Computed values

Formula; Case; Method; r(F-Al) for the shorter additional inter-reactant bond [Å]; MBO(F–Al) for the shorter additional inter-reactant bond; F–Al bond length for the longer additional bond between the two reactants [Å]; Mayer BO (F-Al, longer additional reactant–reactant bond); sum of Hirshfeld charges on the atoms of the first reactant [e]; net unpaired spin population on the atoms from the first reactant
the product complex of the gas-phase ligand exchange Pt(CH3)F5 + Al(CH3)3 → Pt(CH3)2F4 + Al(CH3)2F; triplet; ωB97X-D3(BJ); 1.76; 0.75; 1.89; 0.51; -0.41; 0.91